- reaction Mo(CH2CHCH2)Cp(CO)2* → Mo(CH2CHCH)Cp(CO)2* + H* on Mo(110) precovered with 1.7 (Cp) per nm², 1.75 nm² cell: harmonic transition-state theory on rev-vdW-DF2 (remark: this method missed its lab check on clean surfaces' barriers; no saddle, as the path falls straight to the products; may be too fast, as any rise to the separated fragments isn't counted) log10(reaction probability per collision from the gas) at 300 °C, site blocking by the layer ignored 0.0
- MgAl2O4 spinel, Cl at an interstitial site: r2SCAN meta-GGA (remark: the spin is unsure; a lower state may be missing) N_unpaired (q = +2) 1, N_unpaired (q = +1) 0.0, m_loc(Cl), q = +2, PAW-sphere projection 0.24 μ_B
- gaseous OMCTS, name: octamethylcyclotetrasiloxane: ωB97X-D3(BJ) distance between bonded carbon and hydrogen atoms 1.101 Å, distance between bonded silicon and carbon atoms 1.858 Å, distance between bonded silicon and oxygen atoms 1.645 Å
- a-MoO3 (4.1 OH/nm², model of Mo native oxide) vs. a-SiO2 (4.1 OH/nm²), initial uptake of tricarbonyl(trimethylenemethane)ruthenium after the inhibitor acetic acid (100 Pa; a layer with a one-molecule gap in each cell wherever it stays), precursor at 10 Pa: transition-state theory on r2SCAN+rVV10 (no better than guessing on published processes) (remark: this method missed its lab check on sticking probabilities; first steps on ideal surfaces, not a film's selectivity; one patch of a glass that a learned potential made; the reference surface relaxed to a lower form; the slab has a lower form; this approach missed its lab check on selectivity; uptake on oxidised Mo is rough) log10 of the uptake rate on oxidised Mo over that on SiO2 at 150 °C 4.0
- InGaZnO4 (amorphous, low density, 5.53 g/cm³), O atom (bonded to 2 In and 1 Ga at 1.81 to 2.17 Å), defect-free, quenched sample 6: HSE06 on r2SCAN geometries (remark: such values missed their lab check; a learned potential made the glass) oxygen-17 quadrupolar coupling C_Q 5.12 MHz
- ZnTe, Re atom occupying a Zn lattice site: DD-RSH-CAM (remark: a charge may not be stable) highest stable charge state 2 e
- gas-phase reaction MoCpEt(CO)3 + H2 → MoCpH(CO)3 + C2H6: CCSD(T)//PBE0-D3(BJ) (remark: not checked against measurements) enthalpy change of the reaction at 298 K -86.2 kJ/mol
- gaseous AlCl2(NMe2), name: dichloro(dimethylamido)aluminium: r2SCAN-D4//ωB97X-D3(BJ) (remark: this method's mean absolute error is over its lab check's limit) IP_vert 8.63 eV
- the reaction CH3C(C)CH2* → CH2C(C)CH2* + H* on Al-terminated Al3Ta(110): r2SCAN+rVV10//rev-vdW-DF2 (remark: not checked against measurements) reaction energy with each species adsorbed separately 0.54 eV
- amorphous indium gallium zinc oxide with an atomic ratio of In:Ga:Zn = 3:1:2, O atom (bonded to 4 Zn; 3.17 Å from the defect) at an O vacancy (charge +2; the missing O was bonded to 1 In, 1 Ga and 2 Zn; nearest metals Zn at 2.0 Å, Zn at 2.3 Å, In at 2.6 Å, Ga at 2.6 Å and In at 3.3 Å): HSE06 on r2SCAN geometries (remark: such values missed their lab check; a learned potential made the glass) oxygen-17 quadrupolar coupling C_Q -1.48 MHz
- Cu3Au-type HfIr3: DFT (PBEsol) (remark: not checked against measurements) specific Sharvin conductance, (001) plane 0.973 ×10¹⁵ S/m², specific Sharvin conductance, (110) plane 0.945 ×10¹⁵ S/m², specific Sharvin conductance, (111) plane 0.952 ×10¹⁵ S/m², direction-averaged specific Sharvin conductance 0.958 ×10¹⁵ S/m²
- zinc-blende Si0.5Ge0.5, silicon–germanium divacancy, an ordered alloy, charge -1, spin 1/2, about C1 symmetry, nucleus: Ge with 3 Si at 2.41 to 2.49 Å, 3.61 Å from the atom with the most spin: PBEsol on HSE06 geometries (remark: the ground state is unsure; sensitive to the k-mesh) integrated spin magnetization in the atom's Voronoi volume 0.153 electrons